We ran r2SCAN+rVV10 on a tetragonal P4mm PbZr0.5Ti0.5O3(001) ferroelectric capacitor with Pd(001) electrodes under short-circuit boundary conditions (16 cation planes thick, ending in (Zr,Ti)O2 below and PbO above, ordered alloy, fcc Pd strained to fit the film, single domain, polarized away from the top interface, planes counted from the interface that the polarization points away from) (remark: not checked against measurements; an interface reacted) and found that its out-of-plane polar cation-anion offset in cation plane 7 is 0.42 Å, its out-of-plane polar cation-anion offset in cation plane 8 is 0.32 Å, its out-of-plane polar cation-anion offset in cation plane 9 is 0.42 Å, its out-of-plane polar cation-anion offset in cation plane 10 is 0.32 Å, its out-of-plane polar cation-anion offset in cation plane 11 is 0.42 Å and its out-of-plane polar cation-anion offset in cation plane 12 is 0.32 Å.
When a shorted capacitor of wurtzite Zn0.67Mg0.33O (0001) between Zr-ended ZrN(111) electrodes (8 cation planes thick, ordered alloy with zigzag chains of the rarer cation, rock-salt ZrN strained to fit the film, single domain, planes counted from the interface that the polarization points away from) is calculated with r2SCAN+rVV10 (remark: not checked against measurements; an interface reacted), the out-of-plane polar cation-anion offset in cation plane 7 is 0.63 Å and the out-of-plane polar cation-anion offset in cation plane 8 is -1.99 Å.
We ran r2SCAN+rVV10 on a shorted thin-film capacitor of wurtzite-structured Al0.67Sc0.33N(0001) with Ti-terminated TiN(111) as top and bottom electrodes (8 cation planes thick, ordered alloy with zigzag chains of the rarer cation, rock-salt TiN strained to fit the film, single domain, with Ga in place of all the outermost cations at its top interface, polarized away from the top interface, planes counted from the interface that the polarization points away from) (remark: not checked against measurements; the electrode is strained by up to 5.6%; an interface reacted) and found that its out-of-plane polar cation-anion offset in cation plane 7 is 0.57 Å and its out-of-plane polar cation-anion offset in cation plane 8 is 0.61 Å.